Computed values

Crystal	Space group	Theory	Result
Au3 Mg4 Pd1	Im-3m	r2SCAN	ρ 9.69 g cm⁻³; decomposition energy ΔE_d (compound minus competing phases) 3 meV atom⁻¹; atomization energy per atom 3.29 eV atom⁻¹; density of states at the Fermi level 0.25 per eV per atom
Li1 Mg6 O8 Tl1	Fm-3m	r2SCAN	ρ 5.10 g cm⁻³; decomposition energy ΔE_d (compound minus competing phases) 75 meV atom⁻¹; atomization energy per atom 4.77 eV atom⁻¹
Be1 P2 Si1	Pmc21	r2SCAN	ρ 2.46 g cm⁻³; decomposition energy ΔE_d (compound minus competing phases) 17 meV atom⁻¹; atomization energy per atom 4.25 eV atom⁻¹
F9 O1 P1	P63	r2SCAN+rVV10	ρ 2.78 g cm⁻³; decomposition energy ΔE_d (compound minus competing phases) 121 meV atom⁻¹; atomization energy per atom 2.78 eV atom⁻¹